compound, space group, case, experiment, method, min. optical phonon freq. at Γ (imag. as negative) [cm^-1], one-third of the trace of the high-frequency dielectric tensor, directionally averaged long-wavelength refractive index
α-vanadium(V) oxide, "Pmmn, no. 59", at 2 GPa, "V2O5 (Pmmn) at ambient pressure: electronic permittivity = 4, refractive index = 2.42", PBE+U+D3(BJ)-ATM, 62.88, 5.345, 2.312